Task: estimate the r2SCAN+rVV10 with HSE06 band edges result for a Tm vacancy defect in CsTmZnTe3 in No. 63 (remark: further charges may be stable).
Answer: number of unpaired electrons outside 4f shells in charge state +1 0.00, number of unpaired electrons outside 4f shells in charge state -1 0.00, number of unpaired electrons outside 4f shells in charge state -2 1 and number of unpaired electrons outside 4f shells in charge state -3 0.00

Q: What does r2SCAN with HSE06 band edges give for Mg replacing Al in Al2Si2O7 in No. 15 (remark: further charges may be stable)?
A: The charge-state transition level (0/-) referenced to the VBM is 2.30 eV and the charge-state transition level (0/-) under the CBM is 4.89 eV.

Task: estimate the r2SCAN with HSE06 band edges result for N replacing S in AgZn2AlS4 in No. 121 (remark: further charges may be stable).
Answer: ZPL energy for electron capture by the 0 charge state 2.24 eV, relaxation energy E_rel (electron capture, initial charge 0) 0.31 eV, avg. phonon energy (e⁻ capture at q = 0) 42 meV, HR factor S, lower limit (e⁻ capture, charge state 0) 7.4, classical barrier height E_b for radiationless electron capture at defect charge 0 3.01 eV and photoluminescence peak energy for radiative recombination of a conduction-band electron with the defect in charge state 0 1.93 eV

Q: What does r2SCAN+rVV10 with HSE06 band edges give for a H interstitial defect in Sr3P4 in No. 43 (growth conditions giving the lowest defect formation energy) (remark: further charges may be stable)?
A: The E_f(q = +1, E_F = E_VBM) is 0.37 eV and the E_f(q = -1, E_F = E_VBM) is 2.15 eV.

Q: What does HSE06 give for the Mg-Sr pair (Mg_Hf–Sr_Hf) in ferroelectric orthorhombic hafnium oxide (remark: shallow levels aren't counted)?
A: The lowest stable charge state is -4 e.

Q: What does r2SCAN with HSE06 band edges give for the F self-interstitial in SbO2F in No. 9 (remark: further charges may be stable)?
A: The PL band width W(300 K) for hole capture by the -1 state is 0.53 eV.

Task: estimate the r2SCAN result for the (101) surface of Ba2CuO3 in Immm (ending in Ba over O) (remark: The ionisation energy lies outside the usual range, so it may be wrong).
Answer: depth of empty surface states below the conduction band minimum 0.10 eV and mean tensile surface stress (τ_11 + τ_22)/2 1.2 N/m

Task: estimate the r2SCAN with HSE06 band edges result for a P interstitial defect in alpha-alumina.
Answer: number of unpaired spins in charge state +5 0.00, number of unpaired spins in charge state +4 1, number of unpaired spins in charge state +3 0.00, number of unpaired spins in charge state +1 0.00, number of unpaired spins in charge state -1 0.00 and number of unpaired spins in charge state -3 0.00

Q: What does r2SCAN with HSE06 band edges give for vanadium replacing Mg in norsethite barium magnesium carbonate in No. 167?
A: The number of unpaired spins in charge state +3 is 0.00, the number of unpaired spins in charge state +2 is 1, the number of unpaired spins in charge state +1 is 2, the number of unpaired spins in charge state 0 is 3 and the number of unpaired spins in charge state -1 is 4.

Task: estimate the r2SCAN with HSE06 band edges result for N replacing O in aluminum vanadate (AlVO4) in No. 2 (2i position, fractional coordinates 0.16, 0.37, 0.67) (remark: further charges may be stable).
Answer: number of unpaired spins in charge state +2 1, number of unpaired spins in charge state 0 1 and number of unpaired spins in charge state -1 0.00

Q: What does HSE06 give for the S self-interstitial in Cd4BeS5 in No. 82?
A: The charge-state transition level (2+/+) referenced to the VBM is 0.56 eV, the charge-state transition level (2+/+) under the CBM is 2.04 eV, the charge-state transition level (+/0) referenced to the VBM is 0.84 eV and the charge-state transition level (+/0) under the CBM is 1.76 eV.

Q: What does r2SCAN give for the (0001) surface of Zr6TiBi2 in P-62m (ending in Zr3Bi2 over Zr3Ti)?
A: The electron work function is 3.58 eV.

Task: estimate the HSE06 result for the O-vacancy pair (O_N–Vac_Si) in sinoite (disilicon dinitride oxide) (remark: O_N–v_Si can rearrange into a lower defect; v_Si(-3) may not be converged; v_Si can rearrange into a lower defect).
Answer: complex binding energy for O_N^{•} + Vac_Si′′′ → (O_N–Vac_Si)′′ (positive means attraction) 4.40 eV

Q: What does r2SCAN give for a dilute As solute in Cr5Ge3 in I4/mcm (remark: it replaces Ge; with a chemical potential of -0.03 eV for the replaced atom)?
A: The E_sol relative to the pure solute element is -0.34 eV.

Q: What does r2SCAN+rVV10 with HSE06 band edges give for Se replacing As in Ca4As3 in No. 55 (8i position, fractional coordinates 0.16, 0.18, 0.23) (remark: further charges may be stable)?
A: The charge-state transition level (+/0) referenced to the VBM is 0.84 eV and the charge-state transition level (+/0) under the CBM is 0.29 eV.

Q: What does PBE0 give for C on O's site next to Zr on In's site in bixbyite In2O3 in Ia-3?
A: The metastable charge-state transition level (4+/3+) referenced to the VBM is 2.37 eV and the metastable charge-state transition level (+/0) referenced to the VBM is 2.83 eV.